| Compound | Symmetry | System | Theory | Result |
|---|---|---|---|---|
| PdZrGe | P-6m2, #187 | - | HSE06 | density of states within about 0.2 eV of the Fermi energy 0.339 states/eV per atom; mean carrier speed at the Fermi energy 5.585 10⁵ m/s |
| Ru2MoNb3 | Cmmm, #65 | +1.5% biaxial strain parallel to (001) | r2SCAN | density of states within about 0.2 eV of the Fermi energy 0.686 states/eV per atom; strain energy per atom 9.065 meV/atom; direction-averaged in-plane stress σip (positive for tension) 6.037 GPa |